At the RPBE//rev-vdW-DF2 level, the reaction Mo(N(CH3)2)4(g) + 2 CH3CH(CH3)OH(g) → Mo(s) + 2 CH3C(CH3)O(g) + 4 HN(CH3)2(g) (remark: this method missed its lab check, putting depositions too far uphill) shows a ΔE_elec of reaction of -0.99 eV, a free energy of reaction, ΔGr, at 200 °C and a partial pressure of 1 bar for each gas of -3.49 eV, a free energy of reaction, ΔGr, at 300 °C and a partial pressure of 1 bar for each gas of -3.98 eV and a free energy of reaction, ΔGr, at 400 °C and a partial pressure of 1 bar for each gas of -4.47 eV.